| Compound | Symmetry | Case | Functional | Remark | Result |
|---|---|---|---|---|---|
| Ga$_5$InN$_5$Sb | P3m1 | substitutional C impurity at the N site (site 3 of 5), 1 in 15 | DFT (PBEsol) | - | substitution energy 2.8 eV |
| L21 Ni$_2$SnTi | - | - | r²SCAN+rVV10 | - | density of states within about 0.2 eV of the Fermi level 0.608 states/eV per atom; mean Fermi velocity 3.333 10⁵ m/s |
| Ir$_2$MgTa(110) | P4/mmm | 6.3 Å film | PET-OMAD-S (machine-learned potential) | - | surface energy 2.4 J/m2 |
| Ta2MoSi2 | P4/mbm | - | r2SCAN meta-GGA | - | density of states within about 0.4 eV of the Fermi level 0.542 states/eV per atom |
| TaCaNO₂ | I4/mcm, #140 | - | r2SCAN meta-GGA | - | formation energy -2.6 eV/atom |
| TiAu2 | I4/mmm | Sn substituting for Ti, 20% Sn | optB88-vdW+SOC | - | density of states within about 0.4 eV of the Fermi level 0.774 states/eV per atom; net spin moment of the cell 0.474 μB; largest spin moment on one atom 0.093 μB; largest orbital moment on one atom, in size 0.017 μB |
| MgRhZn | Pm | - | r2SCAN meta-GGA | - | density of states within about 0.4 eV of the Fermi level 0.254 states/eV per atom |
| Ag$_2$Cu$_4$Pt | R3m | - | MACE-MPA-0 (machine-learned potential) | - | formation energy 0.0 eV/atom |
| Na$_2$RaSe$_4$Sn | I$\bar{4}$2m | - | MS-PBEl | - | electron effective mass 0.30 m_e |
| KSb$_5$V$_3$ | P6/mmm | neutral vanadium vacancy defect, 27-atom cell, from the pure elements | r2SCAN meta-GGA | - | formation energy 1.3 eV |
| Bi$_5$S$_3$SbTe$_6$ | - | neutral S vacancy defect (site 1 of 3) in a sheet, 30-atom cell | HSE03 | doubtful: the cells may differ in a second way, such as a distortion that only some of them made, so their differences needn't come from the stated change | ionization potential 5.1 eV |
| Ru2ZnAl3 | P4/mmm | Mg substituting for Zn, 1 in 4 | r2SCAN meta-GGA | - | substitution energy 0.4 eV |
| AgBi$_2$Pt(10$\bar{1}$0) | P$\bar{3}$m1 | 11.5 Å film | BLYP | - | density of states within about 0.2 eV of the Fermi level 0.438 states/eV per atom |
| Co$_2$NbV | P4/mmm | - | N12 | - | computed band gap 0.0 eV |
| AlPo$_2$Tl(101) | I4/mcm | 8.1 Å film | DFT (PBEsol) | - | electron affinity 3.6 eV |
| AsB$_3$In$_3$P$_5$ | P3m1 | substitutional Ge impurity at the In site (site 2 of 3), 1 in 9 | TM | doubtful: it includes the strain energy of another functional's geometry | substitution energy 0.1 eV |